{"compound": "MgTiIr4Zn2", "space_group": "No. 123", "method": "r²SCAN", "quadrupole coupling size (Ti) [MHz]": 2.46, "highest NQR line (Ti) [MHz]": 0.528}
{"compound": "C14H10ClN3O3S", "space_group": "P-1", "method": "r²SCAN+rVV10", "quadrupole coupling size (Cl) [MHz]": 70.1, "highest NQR line (Cl) [MHz]": 35.2}
{"compound": "Y2Rh2Cu", "space_group": "No. 71", "method": "r²SCAN", "quadrupole coupling size (Cu) [MHz]": 35.6, "highest NQR line (Cu) [MHz]": 17.9}
{"compound": "SrZrN2", "space_group": "No. 141", "method": "r²SCAN", "quadrupole coupling size (Zr) [MHz]": 94.0, "highest NQR line (Zr) [MHz]": 28.2, "field gradient Vzz (N) [×10²¹ V/m²]": 2.42, "field gradient's asymmetry (N)": 0.84, "quadrupole coupling size (N) [MHz]": 1.19, "highest NQR line (N) [MHz]": 1.15}
{"compound": "NaGe3SbTe5", "space_group": "No. 160", "method": "r²SCAN+rVV10", "quadrupole coupling size (Sb) [MHz]": 42.9, "highest NQR line (Sb) [MHz]": 12.9}
{"compound": "RbKPdH2", "space_group": "I4mm", "method": "r²SCAN", "quadrupole coupling size (K) [MHz]": 3.23, "highest NQR line (K) [MHz]": 1.61}
{"compound": "BaPdPt", "space_group": "No. 74", "method": "r²SCAN", "quadrupole coupling size (Pd) [MHz]": 228, "highest NQR line (Pd) [MHz]": 68.3}
{"compound": "KTiS2", "space_group": "No. 166", "method": "r²SCAN", "quadrupole coupling size (Ti) [MHz]": 3.50, "highest NQR line (Ti) [MHz]": 0.750, "field gradient Vzz (S) [×10²¹ V/m²]": -0.97, "field gradient's asymmetry (S)": 0.00, "quadrupole coupling size (S) [MHz]": 1.62, "highest NQR line (S) [MHz]": 0.811}
{"compound": "Ca2Cu4ZnGa3", "space_group": "No. 115", "method": "r²SCAN", "quadrupole coupling size (Zn) [MHz]": 6.31, "highest NQR line (Zn) [MHz]": 1.89}
{"compound": "Sc2NiAu", "space_group": "No. 123", "method": "r²SCAN", "quadrupole coupling size (Ni) [MHz]": 2.42, "highest NQR line (Ni) [MHz]": 1.21}
{"compound": "Ca2PtTe4O10Cl2", "space_group": "P-1", "method": "r²SCAN", "quadrupole coupling size (Cl) [MHz]": 12.5, "highest NQR line (Cl) [MHz]": 6.72}
{"compound": "PtIn3Ga3Ge2", "space_group": "P-62m", "method": "r²SCAN", "quadrupole coupling size (Ga) [MHz]": 14.2, "highest NQR line (Ga) [MHz]": 8.19, "field gradient Vzz (Ge) [×10²¹ V/m²]": 1.19, "field gradient's asymmetry (Ge)": 0.00, "quadrupole coupling size (Ge) [MHz]": 5.64, "highest NQR line (Ge) [MHz]": 0.940}
{"compound": "CuPt-ordered GaAlAs2", "space_group": "R3m", "method": "r²SCAN", "quadrupole coupling size (Al) [MHz]": 0.107, "highest NQR line (Al) [MHz]": 0.032}
{"compound": "CaLa2SnO", "space_group": "No. 123", "method": "r²SCAN+rVV10", "quadrupole coupling size (O) [MHz]": 0.365, "highest NQR line (O) [MHz]": 0.109}
{"compound": "CuSbF6", "space_group": "P-31c", "method": "r²SCAN", "quadrupole coupling size (Sb) [MHz]": 13.8, "highest NQR line (Sb) [MHz]": 4.14, "field gradient Vzz (F) [×10²¹ V/m²]": 16.8, "field gradient's asymmetry (F)": 0.10}
{"compound": "Sc5Pd2Bi", "space_group": "No. 140", "method": "r²SCAN", "quadrupole coupling size (Bi) [MHz]": 46.0, "highest NQR line (Bi) [MHz]": 7.67}